DFT results

Crystal  System  Functional  Remark  Result
amorphous Al₂O₃ bearing F, in a rearranged configuration  recoil ejection of AlF from the surface, individual trajectory after a 18.28 eV surface-normal kick toward the vacuum on AlF as a whole, linked to the slab by 3 Al–O bonds, its Al located 1.40 Å below the uppermost atom, 1.11 nm² cell at 0 K  r2SCAN molecular dynamics  a learned potential made the glass  attractive force drawing AlF back to the surface after 62.06 fs 1.91 eV/Å; attractive force drawing AlF back to the surface after 76.72 fs 0.33 eV/Å
initially bare Al(111), then modified (added F: 4.8 per nm²)  recoil ejection of AlF from the surface, kick along the outward normal to the group AlF as a whole, which has 3 Al-F bonds to the surface and whose Al lies 1.63 Å below the highest atom, 0.83 nm² cell at 0 K, one trajectory after a recoil of 9.877 eV  r2SCAN molecular dynamics  -  attractive force drawing AlF back to the surface after 8.36 fs 6.42 eV/Å; attractive force drawing AlF back to the surface after 19.22 fs 6.10 eV/Å; attractive force drawing AlF back to the surface after 31.78 fs 4.23 eV/Å; attractive force drawing AlF back to the surface after 54.12 fs 0.15 eV/Å; attractive force drawing AlF back to the surface after 79.72 fs 0.26 eV/Å